DFT results

Crystal & Space group & System & Functional & Remark & Electron effective mass [m_e] & experimental value \\
\hline
Mo₂SSe₃ & - & 2D slab, under an in-plane biaxial strain of +0.8% & GFN1-xTB (tight binding) & - & 0.57 & - \\
rhombohedral AlScYLaO₆ & R3 & +0.8% (101̄0) biaxial strain & GGA-PBE & doubtful & 4.29 & - \\
rhombohedral Al₂MgN₂ & R3̄m & - & PBE+D3 & - & 0.30 & - \\
cubic thallium(I) fluoride & Fm3̄m & - & rVV10 & - & 0.27 & - \\
monoclinic TaScCl₈ & P2 & - & GGA-PBE & - & 2.75 & - \\
CdZnS2 & Cm & +0.5% uniaxial strain along [001] & LDA & - & 0.15 & - \\
tetragonal Zr₂CuLaO₆ & P4/mmm & - & GGA-PBEsol & - & 0.37 & - \\
RbSrLaTeO6 & F-43m & - & GGA-PBE & - & 0.56 & - \\
Rb3Na2Br5 & I4/mmm & +3% biaxial strain in the (001) plane & r²SCAN+D3(BJ) & - & 0.39 & - \\
monoclinic HfSiC₂ & Cm & [001]–[010] shear strain: +1.2% & GGA-PBE & doubtful & 0.75 & - \\
tetragonal RbCsBr₂ & P4/mmm & using the CsRbCl₂ cell parameters & AM05 & - & 0.34 & - \\
W₂Se₃S & - & 2D slab & GFN1-xTB (tight binding) & - & 0.46 & - \\
orthorhombic GaIn₃P₄ & Amm2 & +1.5% biaxial strain parallel to (001), zero out-of-plane strain & GGA-PBEsol & - & 0.05 & - \\
monoclinic MoW₃S₂Se₆ & Pm & - & optB88-vdW & doubtful & 0.60 & - \\
monoclinic Ta₂ScYO₈ & P2 & uniaxially strained by +1.5% along [100] & LDA & - & 2.03 & - \\
paraelectric lithium tantalate & - & - & r²SCAN & doubtful & 0.65 & - \\
trigonal GaInCu₂O₄ & P3̄m1 & - & WC & - & 0.43 & - \\
Sc2O2Se & I4/mmm & - & RPBE & - & 3.04 & - \\
fluorite titania & Fm3̄m & - & PBE+rVV10L & - & 0.72 & TiO2 (anatase, I41/amd): electron mass = 1 m_e (single crystal) \\
tetragonal Zr₄HfO₁₀ & I4/mmm & -2.25% (001) biaxial strain & GGA-PBEsol & - & 0.68 & - \\
wurtzite aluminum nitride & P6₃mc & 6 GPa & GGA-PBEsol & - & 0.30 & - \\
monoclinic HfO2 & P21/c & +0.8% uniaxial strain along [010] & GGA-PBE & - & 1.35 & - \\
monoclinic Ga₃InO₆ & Cm & - & LDA & - & 0.21 & - \\
Ni3TeO6 & R3 & -2% biaxial strain in the (0001) plane & GGA-PBEsol & doubtful: the gap is so narrow that the bands may be inverted & 0.45 & - \\
Ga₂SeS & - & 2D slab, under an in-plane biaxial strain of -0.5% & RPBE & - & 0.20 & - \\
trigonal SnSi₅C₆ & P3m1 & - & GGA-PBE & - & 0.47 & - \\
α-alane & - & uniaxially strained by +1% along [0001] & GGA-PBEsol & - & 0.30 & - \\
calcite-type gallium borate & R3̄c & +1% (101̄0) biaxial strain & mBJ & - & 0.55 & - \\
tetragonal strontia & P4/nmm & - & GGA-PBE & - & 0.39 & SrO (Fm-3m): electron mass = 0.77 m_e (polaron, Hall mobility) \\
orthorhombic MoHfO₅ & Pmn2₁ & - & GGA-PBE & - & 1.09 & - \\
orthorhombic SnSi₂O₆ & C222 & - & r²SCAN & - & 0.62 & - \\
B2NP & Amm2 & at 1 GPa & r²SCAN+D4 & - & 0.45 & - \\